Computed values

We ran SCAN+rVV10 on PbRh2SiY2 [Imma] (remark: doubtful: it includes the strain energy of another functional's geometry) and found that its energy of mixing from YRhSi and YRhPb in the P4/nmm structure is 54.04 meV/atom.